DFT results

Ag₂Ti₃TeP₆O₂₄ (R3, rhombohedral) / r²SCAN / volumetric mass density: 3.718 g cm⁻³ / mean nearest-neighbour distance: 1.634 Å / a-axis length: 8.553 Å / cell length c: 22.35 Å / average nearest-neighbor distance around Ag (CN = 6): 2.557 Å
24R-SiC, B replacing Si (BSi) (site 4 of 8), dopant: B, 12.5% / PBE / a-axis length: 3.084 Å / cell length c: 60.22 Å / ⟨dNN⟩ (dopant site, 4-fold coordination): 1.931 Å / ΔV_atom/V_atom: -2.593 %